{"formula": "V11Ru", "sg": "Immm", "case": "(001) surface, 18.7 Å film", "xc": "SOGGA", "density of states within about 0.2 eV of the Fermi energy [states/eV per atom]": 1.319}
{"formula": "Ba5Ca", "sg": "Amm2, no. 38", "xc": "DFT (LDA)", "remark": "doubtful: it relaxed to a cell whose proportions differ from the given one's by over 8%", "density of states within about 0.2 eV of the Fermi energy [states/eV per atom]": 1.143}
{"formula": "Nb8Co", "sg": "I4/mmm", "case": "(100) surface, 19.2 Å film", "xc": "DFT (PBEsol)", "density of states within about 0.2 eV of the Fermi energy [states/eV per atom]": 1.102}
{"formula": "Ti2VIr3", "sg": "P4/mmm", "xc": "DFT (r2SCAN)", "density of states within about 0.2 eV of the Fermi energy [states/eV per atom]": 0.975}
{"formula": "Sc2WBiO8", "sg": "Cmmm", "case": "(010) surface, 10.3 Å film", "xc": "TASK", "density of states within about 0.2 eV of the Fermi energy [states/eV per atom]": 0.114}
{"formula": "BaYAg2", "sg": "P4/mmm", "case": "(110) surface, 8.0 Å film", "xc": "MS-PBEl", "density of states within about 0.2 eV of the Fermi energy [states/eV per atom]": 1.020}
{"formula": "RuO2", "sg": "P42/mnm", "case": "(100) surface, 11.2 Å film", "xc": "DFT (r2SCAN)", "density of states within about 0.2 eV of the Fermi energy [states/eV per atom]": 0.541}
{"formula": "Ba2Ag(1 0 1)", "sg": "I4/mmm, no. 139", "case": "t_film = 11.7 Å", "xc": "HSEsol+SOC", "density of states within about 0.2 eV of the Fermi energy [states/eV per atom]": 0.966}
{"formula": "TaRuRhGe", "case": "(100) film, about 8 Å thick", "xc": "DFT (PBEsol)", "density of states within about 0.2 eV of the Fermi energy [states/eV per atom]": 0.736}
{"formula": "CaPdGa2Ge(1 0 0)", "sg": "I4mm, no. 107", "case": "t_film = 4.1 Å", "xc": "r²SCAN+SOC", "remark": "doubtful", "density of states within about 0.2 eV of the Fermi energy [states/eV per atom]": 0.426}
{"formula": "Ba2Cu4Zn5(0 0 1)", "sg": "C2/m, no. 12", "case": "t_film = 12.4 Å", "xc": "DFT (PBEsol)", "density of states within about 0.2 eV of the Fermi energy [states/eV per atom]": 0.483}
{"formula": "SrCa2In2Ge(0 1 0)", "sg": "Cmcm, no. 63", "case": "t_film = 17.5 Å", "xc": "rev-vdW-DF2", "density of states within about 0.2 eV of the Fermi energy [states/eV per atom]": 0.461}
{"formula": "RhCo(1 0 0)", "sg": "I4_1/amd, no. 141", "case": "t_film = 3.6 Å", "xc": "hybrid DFT (HSE06)", "density of states within about 0.2 eV of the Fermi energy [states/eV per atom]": 0.477, "spin polarization near the Fermi level [%]": -41.30, "largest local spin magnetic moment μ_spin [μB]": 2.208}
{"formula": "Sc2RuCo", "sg": "Fm-3m, no. 225", "xc": "DFT (PBEsol)", "density of states within about 0.2 eV of the Fermi energy [states/eV per atom]": 0.606, "mean Fermi velocity ⟨vF⟩ [10⁵ m/s]": 5.357}
{"formula": "VO", "sg": "P4/nmm", "case": "(100) surface, 7.0 Å film", "xc": "DFT (PBEsol)", "density of states within about 0.2 eV of the Fermi energy [states/eV per atom]": 0.722}
{"formula": "NiAgCu2", "sg": "I4/mmm, no. 139", "xc": "WC", "density of states within about 0.2 eV of the Fermi energy [states/eV per atom]": 0.477, "mean Fermi velocity ⟨vF⟩ [10⁵ m/s]": 5.285}